{"compound": "HfSnF6", "space_group": "Fm-3m", "method": "DFT-PBEsol", "remark": "without LO-TO splitting", "maximum zone-center phonon frequency (no LO-TO splitting) [cm⁻¹]": 621}
{"compound": "CdSiN2", "space_group": "R-3m", "method": "DFT-PBEsol", "density of states N(E) averaged over approximately EF ± 0.2 eV [states/eV per atom]": 0.206, "avg. Fermi velocity vF [10⁵ m/s]": 2.506}
{"compound": "Hg3Be2Se5", "space_group": "R3m", "method": "DFT-r2SCAN", "ρ_calc [g/cm3]": 6.942, "mean NN distance [angstrom]": 2.413, "unit-cell parameter a [angstrom]": 4.039, "lattice parameter c [angstrom]": 51.53, "mean distance d_avg of the 4 nearest atoms from the Be site [angstrom]": 2.365}
{"compound": "Cu2SrMg", "space_group": "P6_3/mmc", "method": "MS-B86bl", "density of states N(E) averaged over approximately EF ± 0.2 eV [states/eV per atom]": 0.460}
{"compound": "AlAu2", "space_group": "P6_3/mmc", "method": "DFT (LDA)", "density of states N(E) averaged over approximately EF ± 0.2 eV [states/eV per atom]": 0.281}
{"compound": "Al2AuTi", "space_group": "P4/mmm", "method": "HISS+SOC", "cell volume per atom [A^3/atom]": 15}
{"compound": "Be2CdS2Se", "space_group": "Imm2", "method": "DFT-r2SCAN", "wavenumber of the lowest-lying optical phonon at the Brillouin zone centre (negative if imaginary) [cm⁻¹]": 86.19, "direction-averaged optical dielectric constant": 5.572, "long-wavelength index of refraction (isotropic average)": 2.361}
{"compound": "Ga5AlP3N3", "space_group": "P3m1", "method": "DFT-r2SCAN", "cell volume per atom [A^3/atom]": 16}
{"compound": "RbK2PS4", "space_group": "I-42m", "method": "DFT-r2SCAN", "hole effective mass (harmonic mean over directions) [m₀]": 1.975}
{"compound": "niobium monoselenide", "space_group": "P-6m2", "method": "DFT-PBEsol", "density of states N(E) averaged over approximately EF ± 0.2 eV [states/eV per atom]": 0.669, "avg. Fermi velocity vF [10⁵ m/s]": 5.156}
{"compound": "Au3Na2KSbP", "space_group": "R3m", "system": "-1.6% biaxial strain parallel to (0001)", "method": "DFT-HSE06", "calculated E_gap [eV]": 0.5}
{"compound": "Ag2CdThTe4", "space_group": "P2/m", "method": "DFT-r2SCAN", "mean distance d_avg of the 6 nearest atoms from the Ag site [angstrom]": 3.081}
{"compound": "ordered In0.125Ga0.375Al0.5P", "space_group": "R3m", "method": "DFT (LDA)", "calculated minimum vertical band gap [eV]": 1.310}
{"compound": "BiBeNa", "space_group": "P6_3/mmc", "method": "DFT-HSE06", "c13 [GPa]": 6.98, "c33 [GPa]": 34.44, "c44 [GPa]": 10.79, "ν_VRH": 0.217, "polycrystalline longitudinal sound velocity [km/s]": 3.403, "vt (polycrystal) [km/s]": 2.047}
{"compound": "SnZrTiC", "space_group": "P-6m2", "method": "DFT-PBEsol", "density of states N(E) averaged over approximately EF ± 0.2 eV [states/eV per atom]": 0.439, "GH [GPa]": 94.18, "aggregate Young's modulus Y (VRH) [GPa]": 231.3, "c11 [GPa]": 258.9, "c12 [GPa]": 69.83, "c13 [GPa]": 89.83}
{"compound": "ordered Zr0.5Ti0.5S2", "space_group": "P-3m1", "system": "-2.25% biaxial strain parallel to (0001)", "method": "DFT (LDA)", "strain energy Es [meV atom⁻¹]": 11.80, "mean in-plane normal stress in the tension-positive convention [GPa]": -4.176}
{"compound": "TiLi2TeO6", "space_group": "Fm-3m", "method": "DD-r2SCANH", "lowest photon energy hν with α ≥ 10 μm⁻¹ [eV]": 5.216, "reflectance at 589 nm [%]": 10.70, "optical constant n at 589 nm": 1.972, "k at 589 nm": 0.000, "optical constant n at 193 nm": 2.229, "k at 193 nm": 1.919}
{"compound": "Ga3Os", "space_group": "P4_2/mnm", "system": "+2.4% biaxial strain parallel to (001)", "method": "DFT-r2SCAN", "cell volume per atom [A^3/atom]": 18}
{"compound": "OsBeSi", "space_group": "I4mm", "method": "PET-OMat-S (machine-learned potential)", "GH [GPa]": 171.7, "aggregate Young's modulus Y (VRH) [GPa]": 416.3, "c11 [GPa]": 442.1, "c12 [GPa]": 127.0, "c13 [GPa]": 131.2, "c33 [GPa]": 511.9}
{"compound": "TiCu3LiS4", "space_group": "P-43m", "method": "HISS", "c44 [GPa]": 23.59, "ν_VRH": 0.268, "polycrystalline longitudinal sound velocity [km/s]": 4.841, "vt (polycrystal) [km/s]": 2.727, "Debye temperature from elastic wave velocities [K]": 340.9}
{"compound": "BeHgCdSe3", "space_group": "Imm2", "method": "DFT-HSE06", "electron effective mass m* [m₀]": 0.12}
{"compound": "NiRbSbF6", "space_group": "P3", "method": "DFT-r2SCAN", "E_form [eV/atom]": -2.5}
{"compound": "WY6O12", "space_group": "R-3", "method": "DFT-PBEsol", "static relative permittivity": 23}
{"compound": "Ta3HfC2N2", "space_group": "P3m1", "method": "DFT-HSE06", "remark": "doubtful: it includes the strain energy of another functional's geometry", "E_form [eV/atom]": -0.7}